First-principles data

At the r2SCAN+rVV10 level, Nb4Ni2C [Fd-3m] shows a crystal density of 8.46 g cm⁻³, a decomposition energy ΔE<sub>d</sub> (compound minus competing phases) of -18 meV atom⁻¹, a cohesive energy E<sub>c</sub> of 6.78 eV/atom and a Fermi-level density of states of 1.03 per eV per atom. At the r2SCAN level, La<sub>2</sub>Ni<sub>2</sub>In [#127] shows a crystal density of 7.51 g cm⁻³, a decomposition energy ΔE<sub>d</sub> (compound minus competing phases) of 16 meV atom⁻¹, a cohesive energy E<sub>c</sub> of 4.35 eV/atom and a Fermi-level density of states of 0.68 per eV per atom. At the r2SCAN+U+rVV10 level, WNCl2 [Imm2] shows a crystal density of 5.54 g cm⁻³ and a decomposition energy ΔE<sub>d</sub> (compound minus competing phases) of 205 meV atom⁻¹. At the r2SCAN+rVV10 level, Cr<sub>2</sub>CClF [#10] shows a crystal density of 4.42 g cm⁻³, a decomposition energy ΔE<sub>d</sub> (compound minus competing phases) of 15 meV atom⁻¹ and a cohesive energy E<sub>c</sub> of 4.75 eV/atom. According to r2SCAN, RbY2CuSe4 [Cmcm] has a crystal density of 5.06 g cm⁻³, a decomposition energy ΔE<sub>d</sub> (compound minus competing phases) of -21 meV atom⁻¹ and a cohesive energy E<sub>c</sub> of 4.63 eV/atom. According to r2SCAN+U, CuCo<sub>2</sub>F<sub>9</sub> [#5] has a crystal density of 3.62 g cm⁻³ and a decomposition energy ΔE<sub>d</sub> (compound minus competing phases) of 25 meV atom⁻¹. According to PBE, Li<sub>2</sub>ZnSiO<sub>4</sub> [#7] has a crystal density of 3.37 g cm⁻³, a decomposition energy ΔE<sub>d</sub> (compound minus competing phases) of -35 meV atom⁻¹ and a cohesive energy E<sub>c</sub> of 4.96 eV/atom. According to r2SCAN, Li<sub>2</sub>Th<sub>2</sub>CAs<sub>2</sub> [#166] has a crystal density of 7.23 g cm⁻³, a decomposition energy ΔE<sub>d</sub> (compound minus competing phases) of 135 meV atom⁻¹ and a cohesive energy E<sub>c</sub> of 4.94 eV/atom. At the r2SCAN level, Ag2TeI6 [C2/m] shows a crystal density of 5.36 g cm⁻³ and a cohesive energy E<sub>c</sub> of 1.94 eV/atom. At the r2SCAN level, MgMnPb [#129] shows a crystal density of 7.20 g cm⁻³, a decomposition energy ΔE<sub>d</sub> (compound minus competing phases) of 47 meV atom⁻¹, a cohesive energy E<sub>c</sub> of 2.63 eV/atom and a Fermi-level density of states of 0.39 per eV per atom. According to r2SCAN, Fe<sub>3</sub>Co<sub>3</sub>Pt<sub>2</sub> [#187] has a crystal density of 12.08 g cm⁻³, a decomposition energy ΔE<sub>d</sub> (compound minus competing phases) of 138 meV atom⁻¹, a cohesive energy E<sub>c</sub> of 5.06 eV/atom and a Fermi-level density of states of 0.77 per eV per atom. At the r2SCAN+U level, Sr<sub>2</sub>MnUO<sub>6</sub> [#225] shows a crystal density of 6.47 g cm⁻³. In experiments on Sr2MnUO6 (distorted perovskite, P21/c), the density is 6.6 g/cm³ (from lattice constant, X-ray). According to r2SCAN+rVV10, Tl2Bi2SnS6 [P-31m] has a crystal density of 6.26 g cm⁻³, a decomposition energy ΔE<sub>d</sub> (compound minus competing phases) of 54 meV atom⁻¹ and a cohesive energy E<sub>c</sub> of 3.34 eV/atom. According to r2SCAN, Mg<sub>2</sub>Cu<sub>2</sub>AsP [#11] has a crystal density of 5.05 g cm⁻³, a decomposition energy ΔE<sub>d</sub> (compound minus competing phases) of 22 meV atom⁻¹ and a cohesive energy E<sub>c</sub> of 3.38 eV/atom. At the r2SCAN+rVV10 level, Ba<sub>2</sub>AgO<sub>2</sub>Cl [#166] shows a crystal density of 4.87 g cm⁻³, a decomposition energy ΔE<sub>d</sub> (compound minus competing phases) of 41 meV atom⁻¹ and a cohesive energy E<sub>c</sub> of 4.70 eV/atom. At the r2SCAN level, Li<sub>2</sub>NiFeO<sub>4</sub> [#10] shows a crystal density of 4.58 g cm⁻³, a cohesive energy E<sub>c</sub> of 4.67 eV/atom and a Fermi-level density of states of 0.31 per eV per atom. At the PBEsol level, V<sub>7</sub>As [#229] shows a crystal density of 6.96 g cm⁻³ and a Fermi-level density of states of 0.85 per eV per atom. According to r2SCAN, Cs<sub>2</sub>Os<sub>2</sub>O<sub>9</sub> [#8] has a crystal density of 5.01 g cm⁻³ and a cohesive energy E<sub>c</sub> of 4.64 eV/atom. At the r2SCAN level, MnPt(CN)3 [P-1] shows a crystal density of 4.73 g cm⁻³, a decomposition energy ΔE<sub>d</sub> (compound minus competing phases) of 259 meV atom⁻¹ and a cohesive energy E<sub>c</sub> of 5.70 eV/atom. According to r2SCAN+rVV10, Cu<sub>3</sub>TeS<sub>3</sub>I [#160] has a crystal density of 5.30 g cm⁻³, a decomposition energy ΔE<sub>d</sub> (compound minus competing phases) of 98 meV atom⁻¹ and a cohesive energy E<sub>c</sub> of 3.33 eV/atom. At the r2SCAN level, HgPb5 [P-62m] shows a crystal density of 11.37 g cm⁻³, a decomposition energy ΔE<sub>d</sub> (compound minus competing phases) of 26 meV atom⁻¹, a cohesive energy E<sub>c</sub> of 2.40 eV/atom and a Fermi-level density of states of 0.57 per eV per atom. According to r2SCAN, Cs<sub>3</sub>(TeO<sub>3</sub>)I [#160] has a crystal density of 4.22 g cm⁻³, a decomposition energy ΔE<sub>d</sub> (compound minus competing phases) of 39 meV atom⁻¹ and a cohesive energy E<sub>c</sub> of 3.38 eV/atom. At the r2SCAN+rVV10 level, PbTiBr<sub>6</sub> [#148] shows a crystal density of 5.05 g cm⁻³ and a cohesive energy E<sub>c</sub> of 3.29 eV/atom. At the PBE level, Li<sub>2</sub>CaPb [#225] shows a crystal density of 4.96 g cm⁻³, a decomposition energy ΔE<sub>d</sub> (compound minus competing phases) of -34 meV atom⁻¹, a cohesive energy E<sub>c</sub> of 2.44 eV/atom and a Fermi-level density of states of 0.06 per eV per atom. According to r2SCAN, Ba<sub>2</sub>Cu<sub>2</sub>MnO<sub>2</sub>Se<sub>2</sub> [#139] has a crystal density of 6.37 g cm⁻³, a decomposition energy ΔE<sub>d</sub> (compound minus competing phases) of 115 meV atom⁻¹ and a cohesive energy E<sub>c</sub> of 4.53 eV/atom. According to PBE, Rb4PbO4 [P-421c] has a crystal density of 4.64 g cm⁻³, a decomposition energy ΔE<sub>d</sub> (compound minus competing phases) of 36 meV atom⁻¹ and a cohesive energy E<sub>c</sub> of 3.23 eV/atom. At the r2SCAN+rVV10 level, Cs<sub>6</sub>Fe<sub>4</sub>O<sub>7</sub>Se<sub>2</sub> [#164] shows a crystal density of 4.93 g cm⁻³ and a cohesive energy E<sub>c</sub> of 4.26 eV/atom. According to r2SCAN, LiCuBe<sub>4</sub> [#186] has a crystal density of 3.22 g cm⁻³, a decomposition energy ΔE<sub>d</sub> (compound minus competing phases) of 31 meV atom⁻¹, a cohesive energy E<sub>c</sub> of 3.49 eV/atom and a Fermi-level density of states of 0.11 per eV per atom. According to PBE, TiPt [#63] has a crystal density of 12.54 g cm⁻³, a cohesive energy E<sub>c</sub> of 6.32 eV/atom and a Fermi-level density of states of 0.86 per eV per atom. According to r2SCAN+rVV10, PdCl<sub>2</sub> [#12] has a crystal density of 4.29 g cm⁻³, a decomposition energy ΔE<sub>d</sub> (compound minus competing phases) of 41 meV atom⁻¹ and a cohesive energy E<sub>c</sub> of 3.03 eV/atom. In the lab, PdCl2 (phase not stated) shows a density of 4 g/cm³ (291 K) and a cohesive energy of 2.83 eV per atom (heats of formation). According to r2SCAN, Na<sub>2</sub>PdH<sub>2</sub> [#139] has a crystal density of 3.63 g cm⁻³, a decomposition energy ΔE<sub>d</sub> (compound minus competing phases) of -37 meV atom⁻¹, a cohesive energy E<sub>c</sub> of 2.51 eV/atom and a Fermi-level density of states of 0.07 per eV per atom. At the r2SCAN+rVV10 level, IrVO4 [Cc] shows a crystal density of 8.29 g cm⁻³, a decomposition energy ΔE<sub>d</sub> (compound minus competing phases) of 24 meV atom⁻¹ and a cohesive energy E<sub>c</sub> of 5.80 eV/atom.